With ωB97X-D3(BJ), we obtain for the bimolecular gas-phase exchange Ga(C2H5)3 + Al(CH3)3 → Ga(C2H5)2(CH3) + Al(C2H5)(CH3)2 a S(products) − S(reactants) at 298 K and 1 bar of 21.9 J/(mol K). With GGA-PBEsol, we obtain for a Sb interstitial defect in sinoite (disilicon dinitride oxide) (in the lowest-energy configuration along its migration path) (remark: a rival form or path lies close; not checked against measurements) a lowest diagonal component of the elastic dipole tensor in its principal axes, for charge state -1 and a Fermi level at the valence band edge (positive if it swells the crystal) of 8.4 eV, an intermediate principal value of the force dipole tensor (elastic dipole, positive for dilation of the crystal) in the -1 charge state, EF at the valence band top of 12.6 eV and a P1 in the -1 charge state for EF = Ev (elastic dipole principal values ordered P1 ≥ P2 ≥ P3, positive for dilatation of the crystal) of 29.7 eV. Calculations on an N atom (bonded to 2 C and Sn, and to Si of the surface; one of 2 alike) of intact adsorbed Sn(NMe2)4 on amorphous SiO2 after drying, with 1.4 free OH/nm² and exposed, strained Si centers (adsorbed at an areal density of 0.69/nm²) with r2SCAN on r2SCAN+rVV10 geometries (remark: one small patch, and a learned potential made the glass; the surface is metastable, as it has a lower form) yield a ground-state q_Bader(N) of -1.41 e, an atoms-in-molecules (AIM) charge on N with the core vacancy present and its charge counted of -1.28 e, an increase in the adsorbate's Bader electron population with the core hole (an overestimate of the charge transfer) of 0.19 and a max–min spread in initial-state N 1s chemical shifts among like atoms of 0.12 eV. With detailed balance with unit sticking on optB88-vdW//rev-vdW-DF2, we obtain for RhCl(CO)2 adsorbed on Rh(100) (remark: the same calculation in rev-vdW-DF2 missed its lab check on binding energies; some starts fell apart, so it may be short-lived) a log10 of the desorption rate constant in s⁻¹ at 200 °C of -24.1, a log10 of the desorption rate constant in s⁻¹ at 300 °C of -16.9 and a log10 of the desorption rate constant in s⁻¹ at 400 °C of -11.8. With LAK on r2SCAN geometries, we obtain for an O atom (bonded to 4 Zn; 2.87 Å from the defect) at an O vacancy holding one H (charge -1; as H on metal; the missing O was bonded to 2 Ga and 1 Zn; nearest metals Ga at 1.6 Å, Zn at 2.0 Å, Ga at 2.9 Å, Zn at 3.0 Å and Zn at 3.3 Å) in amorphous Ga-Zn-O with Ga:Zn = 1:5 (remark: such values missed their lab check; a learned potential made the glass; metals trap two of the electrons, and in HSE06 such forms are almost never as stable as charge +1) an oxygen-17 quadrupolar coupling C_Q of 2.43 MHz. Calculations on a Zn atom (bonded to 4 O; 3.90 Å from the defect) at an O vacancy with one H 2.3 Å away (charge -1; as H on metal; the missing O was bonded to 1 Ga and 3 Zn; the metals nearest to the vacant site are Ga at 1.5 Å, Zn at 1.7 Å, Zn at 1.7 Å, Zn at 2.6 Å and In at 3.4 Å) in amorphous InGaZnO_x (In/Ga/Zn molar ratio 1/3/6) with HSE06 on r2SCAN geometries (remark: such values missed their lab check; a learned potential made the glass; metals trap two of the electrons, and in HSE06 such forms are almost never as stable as charge +1) yield an electric quadrupole interaction constant C_Q(⁶⁷Zn) of 20.8 MHz. Calculations on rutile GeO2 (P42/mnm) with H on 2.08% of the O sites (1.5×10²¹ cm⁻³) (periodic array of neutral dopants, at the undoped r2SCAN lattice, site symmetry mm2) with r²SCAN (remark: not checked against measurements) yield an average distance from H to its nearest neighbors of 1.959 Å, a shortest distance from H to an atom in its first coordination shell of 1.821 Å, a largest first-shell H–neighbor separation of 2.235 Å, an off-site displacement of the hydrogen atom of 0.14 Å and an average nearest-neighbor distance of the replaced atom in the undoped crystal of 1.888 Å. Calculations on the reaction Sc(cyclo[CCHCHCHCH])(Me-amd)(Cp)* → Sc(Me-amd)(Cp)* + cyclo[CCHCHCHCH]* on Al/Sc-terminated Al3Sc(111) (Me-amd: N,N'-dimethylacetamidinate) with harmonic transition-state theory on rev-vdW-DF2 (remark: this method missed its lab check on barriers; an adsorbate's ring lies on the surface, and has nearly left its metal) yield a log₁₀ of the forward rate constant kf (s⁻¹) at 200 °C of 6.8, a log₁₀ of the forward rate constant kf (s⁻¹) at 300 °C of 7.8 and a log₁₀ of the forward rate constant kf (s⁻¹) at 400 °C of 8.4. Calculations on Ru on Mo's site at the ⟨100⟩ edge dislocation in molybdenum (space group Im-3m) (⟨100⟩(011) slip system, dislocation line along ⟨011⟩, one defect every 8.9 Å along the dislocation) with RPBE on PBEsol geometries (remark: the same calculation in r2SCAN missed its lab check in other metals) yield an Eb to the dislocation, positive if attractive of 1.13 eV. With rev-vdW-DF2, we obtain for an ordered monolayer of the carboxylic acid C12H25NO2 (R-COOH → RCOO* + ½ H2, R = 11-aminoundecyl) on bare Ta(110) (3.72 molecules per nm², 2 per cell) (remark: not checked against measurements) a work function Φ of the uncoated substrate of 5.06 eV. Calculations on Ir on Zn's site in MgZn3Se4 (space group P-43m) (an ordered alloy, with the pure elements as reservoirs) with rev-vdW-DF2 with HSE06 band edges (remark: not checked against measurements) yield an energy of defect formation with the Fermi level at the gap centre of 3.88 eV and an energetically most favorable charge state, Fermi level halfway between VBM and CBM of 0.00 e. With r2SCAN+rVV10//rev-vdW-DF2, we obtain for SiH2I2* dissociation to SiH2I* + I* on the Ru/Si termination of CsCl-type RuSi(110), Si-precovered at 14.4 nm⁻² (periodic surface cell of 0.97 square nanometres) (remark: not checked against measurements; the surface itself rearranges) a reaction energy with each species adsorbed separately of -0.60 eV. With rev-vdW-DF2//r2SCAN+rVV10, we obtain for the reaction HCl(g) → HCl(surface, split or whole) on diamond(100)-(2×1) with each dimer atom capped by one H, plus 3.0 nm⁻² adsorbed HCl (in-plane supercell area: 1.01 nm2) (remark: r2SCAN+rVV10 missed its lab check on metals; a rebuilt layer, which a real surface needn't reach) a coverage-averaged reaction energy, 0 → this coverage of 0.17 eV and a ΔEr averaged over the coverage interval starting at 2.0 nm⁻² and ending at this coverage of -0.26 eV. Calculations on a Pd atom occupying a Zr lattice site in monoclinic zirconium dioxide (total spin moment of 0 μB in the -2 charge state and 1 μB in the -3 charge state) with DD-r2SCAN (remark: the host also self-traps holes; such values missed their lab check) yield a full width at half maximum of the emission band at 0 K for hole capture at charge -3 of 0.62 eV. Calculations on the third transition state in the aqueous cleavage of the Ti-O bond of Ti(OH)F2-OTi(OH)3 (a cluster model of TiO2) by H2O2, with the O-O bond of H2O2 kept intact (3 further explicit waters, etchant at 1 mol/L, a path on which the metal first binds the new group; at this point: 2 H transfers) with ωB97M-V/SMD//B3LYP-D4 yield a Ti-O Wiberg bond order (bond to the leaving group) of 1.2, an intrinsic atomic orbital partial charge on the central titanium atom of 1.52 e and a partial charge on the leaving oxygen from intrinsic atomic orbital analysis of -0.72 e. With PBE0-D3(BJ)/SMD//B3LYP-D4, we obtain for the aqueous cleavage of the Si-N bond of SiF3-N(SiH3)2 (a cluster model of silicon nitride) by acetic acid (3 further explicit waters, etchant at 1 mol/L, associative path) (remark: this method missed its lab check) a Gibbs free energy of the fourth intermediate (adduct) relative to the separated reactants at 25 °C of 10.7 kJ mol⁻¹, a ΔG_rel of the fifth saddle point vs. separated reactants, Si-N breaking with H transfer, 25 °C of 22.0 kJ mol⁻¹ and a relative free energy of the product complex (PC) at 25 °C, with the sum of the isolated reactants set to zero of 3.1 kJ mol⁻¹. With r2SCAN+rVV10, we obtain for the polar orthorhombic Pca21 phase of ZrO2 codoped with nitrogen on 3.12% and chlorine on 3.12% of the anion sites (zero stress, Zr32O60N2Cl2 supercell, single domain, axis 1 ∥ long axis, axis 3 ∥ P (fluorite reference)) (remark: not checked against measurements) a piezoelectric coefficient d33 of -2.4 pm/V, a piezoelectric coefficient d31 of -2.7 pm/V, a piezoelectric coefficient d32 of -3.5 pm/V, a piezoelectric coefficient d15 of -3.6 pm/V, a piezoelectric coefficient d24 of 7.8 pm/V and a clamped-film piezoelectric coefficient d33,f along c of -4.38 pm/V. With rev-vdW-DF2, we obtain for an ordered monolayer of the silanetriol C18H40O3Si (O-H* + R-Si(OH)3 → O-Si(OH)2R* + H2O, R = octadecyl) on hydroxylated m-HfO2(-111) (terminal OH: 2.3 per nm², bridging OH: 2.3 per nm²) (molecular coverage 2.29 nm⁻², 1 per periodic cell) (remark: this kind of calculation missed its lab check; such tilts were far too large; the silanes aren't cross-linked; protons moved, so the layer isn't quite the equation's product; includes a rearrangement of the surface) an angle between the chain axis and the surface normal of 67 deg. Calculations on He(i) diffusion in trinickel silicide (space group Pm-3m) with r²SCAN (remark: not checked against measurements) yield an Em (3D diffusion, without ZPE) of 0.46 eV and a 3D migration energy barrier Em with zero-point correction of 0.44 eV. With ωB97X-D3(BJ), we obtain for the complex between the products InBrCl2 and HCl of the gas-phase InCl3 + HBr protolysis (multiplicity: singlet) a S_rel (298 K, 1 bar, separated reactants as zero) of -113.5 J/(mol K) and a Σq_Hirshfeld (atoms of reactant 1) of 0.06 e. Calculations on an O atom (bonded to 1 In, 1 Ga and 2 Zn; 2.62 Å from the defect) at an O vacancy with one H 4.0 Å away (charge +1; as H on metal; the missing O was bonded to 1 In and 2 Zn; the metals nearest to the vacant site are Zn at 1.8 Å, In at 2.2 Å, Zn at 2.3 Å, In at 2.8 Å and Ga at 3.1 Å) in melt-quenched amorphous InGaZnO4 (quench rate 270 K/ps) with LAK on r2SCAN geometries (remark: such values missed their lab check; a learned potential made the glass; includes a lasting rearrangement of the glass; the sign means little, as η is near 1) yield an oxygen-17 quadrupolar coupling C_Q of -3.10 MHz. With PBEsol on HSE06 geometries, we obtain for a Ru atom occupying a Zn lattice site in zinc oxide (charge 0, spin 2, about Cs symmetry, nucleus: O with 4 Zn at 1.98 to 1.99 Å, 3.11 Å from the atom with the most spin) a ¹⁷O isotropic hyperfine coupling constant of -5.25 MHz, a ¹⁷O dipolar hyperfine coupling T (A∥ = a_iso + 2T) of -0.88 MHz, a ¹⁷O quadrupole coupling constant of -0.24 MHz and a spin density integrated over the atom's Voronoi cell of 0.023 electrons. With r²SCAN, we obtain for B on C's site at the Si core of the Lomer edge dislocation in silicon carbide (space group F-43m) (Burgers vector 1/2⟨110⟩, line along ⟨110⟩, glide plane (001), core structure: 5/7 ring, one defect per 12.3 Å of line) (remark: the crystal between the cell's cores is strongly sheared) a shortest interatomic distance to B at the core in charge state -1 of 1.99 Å, a q_Löwdin(B) at the dislocation core, defect charge q = -1 of -0.94 e, a distance from the dislocation core center to the most stable site, q = -1 of 1.2 Å and an excess Voronoi cell volume in the defect-free core at its preferred segregation site (charge state -1) of 32.7 %. Calculations on vacancy-mediated Y diffusion in gold (space group Fm-3m) (substituting for Au, as a complex with a vacant Au site) with r²SCAN (remark: this method missed its lab check on differences between solutes) yield an activation energy for diffusion including vacancy formation, thermal equilibrium vacancies of 0.95 eV and an Ea for diffusion at constant cv of 0.52 eV. With ωB97M(2) with measured sublimation enthalpies, we obtain for the reaction Cu(hfac)(vtms)(g) + 1/2 CH3CH(CH3)OH(g) → Cu(s) + Hhfac(g) + vtms(g) + 1/2 CH3C(CH3)O(g) (Hhfac: hexafluoroacetylacetone (enol), hfac: hexafluoroacetylacetonate, vtms: vinyltrimethylsilane, SiC5H12) (remark: the same calculation in ωB97M-V missed its lab check) a reaction enthalpy ΔH at T = 298 K of 0.69 eV. With LAK on r2SCAN+rVV10 geometries, we obtain for S-doped 2H-MoSe2 (P63/mmc, 6.25% of Se sites substituted, 2.0×10²¹ cm⁻³) (bulk layered compound, periodic impurities in the neutral charge state, lattice vectors from r2SCAN+rVV10 before doping, SOC off) (remark: not checked against measurements) a change in energy on doping of the lowest level arising from the conduction band edge splitting of 0.006 eV, a spectral weight of the lowest level of the split conduction band edge of 87 %, a doping-induced shift of the second-lowest level of the split conduction band edge of 0.062 eV and a Bloch spectral weight of the next-to-lowest level of the split CB edge of 8 %. With r²SCAN, we obtain for Rh self-diffusion along the coincidence interface of Rh(111) with Si-terminated 3C-SiC(111) (matched at 4:3 surface cells, rotated by 30°, SiC strained by 0.7% and 0.7%) (remark: this method missed its lab check; an idealized interface; may depend on the cell's width) a SIA formation energy of Rh of 3.53 eV. With DD-r2SCAN, we obtain for a Sn substitutional adjacent to a Te substitutional in silicon (total spin moment of 1 μB in the +1 charge state and 0 μB in the 0 charge state) (remark: depends on the cell's size) a generalized coordinate change ΔQ, charge states +1/0 of 0.34 amu^½ Å and a peak atomic displacement for the +1/0 charge-state pair of 0.03 Å. With r2SCAN+rVV10//rev-vdW-DF2, we obtain for the reaction SiClN(C(CH3)(NCH3))(CH3)* → Me-amd* + SiCl* on Sc/Si-terminated ScSi(010) (axes c < a < b) (Me-amd: N,N'-dimethylacetamidinate) (remark: the same calculation in rev-vdW-DF2 missed its lab check; the barrier may be far too high, as the path may not begin at the reactant's lowest pose) an activation energy from the adsorbed reactant of 0.59 eV. Calculations on an Au interstitial defect in tetragonal PTO (growth conditions chosen to minimise the dopant's formation energy, Au chemical potential 0 eV referenced to the element) with r2SCAN with HSE06 band edges (remark: a lower state may be missing; not checked against measurements) yield a formation energy in the +3 charge state with the Fermi level at the valence band maximum of 0.49 eV, a formation energy in the +2 charge state with the Fermi level at the valence band maximum of 1.96 eV, a formation energy in the +1 charge state with the Fermi level at the valence band maximum of 2.93 eV and an energy of defect formation with the Fermi level at the gap centre of 4.46 eV. Calculations on the 12 Zn atoms in amorphous InGaZnO_x (In/Ga/Zn molar ratio 1/4/1) (no defects, quench #6) with r²SCAN (remark: not checked against measurements; a learned potential made the glass) yield an initial-state σ(ΔEB) of Zn 1s across atoms of 0.26 eV, a lowest initial-state Zn 1s BE shift relative to the site average of -0.52 eV and a highest initial-state Zn 1s binding energy minus the mean for the same atoms of 0.55 eV. With r²SCAN, we obtain for In on Al's site in AuAl2 (space group Fm-3m) a net Bader charge of indium of 0.50 e, an In magnetic moment of 0 μB, a trace of the relaxation volume tensor of 7.8 Å^3, a nearest In–Au separation of 2.71 Å and a nearest In–Al separation of 3.04 Å.